Calculated properties

The Ti_Nb[0] defect in orthorhombic Ti₂NbCo₃ [Imma] (24-atom supercell) was studied in r2SCAN+rVV10, where its density of states within about 0.4 eV of the Fermi level equals 0.761 states/eV per atom. The Se_S defect in NaCl-type ScS (x_Se = 12.5%) was studied in LDA, where its density of states within about 0.4 eV of the Fermi level equals 0.485 states/eV per atom. Within WC, D022 TaAl₃ is found to have a density of states within about 0.4 eV of the Fermi level of 0.183 states/eV per atom. Within mTASK, Ba4Mg5La [P4/mmm] is found to have a density of states within about 0.4 eV of the Fermi level of 0.776 states/eV per atom. The V_Nb[0] defect in hexagonal WNbS₄ [P-6m2] (24-atom supercell) was studied in rev-vdW-DF2, where its density of states within about 0.4 eV of the Fermi level equals 0.279 states/eV per atom. The Co_Fe defect (site 2 of 2) in tetragonal UFe₈Al₄ [I4/mmm] (x_Co = 6.25%) was studied in PBEsol+SOC (remark: doubtful), where its density of states within about 0.4 eV of the Fermi level equals 1.115 states/eV per atom, its largest spin moment on one atom equals 1.754 μB and its largest orbital moment on one atom, in size equals 0.968 μB. A neutral B-on-Fe antisite (14-fold site) in Fe12B5Si [Immm] (36-atom cell) was studied in r²SCAN (remark: doubtful: the cells may differ in a second way, such as a distortion that only some of them made, so their differences needn't come from the stated change), where its density of states within about 0.4 eV of the Fermi level equals 0.520 states/eV per atom, its spin polarisation near the Fermi level equals -32.36 %, its net spin moment of the cell equals 52.47 μB and its largest spin moment on one atom equals 2.706 μB. hexagonal Hf₃Pt₂Ag₃ [P-62m] was studied in rev-vdW-DF2, where its density of states within about 0.4 eV of the Fermi level equals 0.534 states/eV per atom.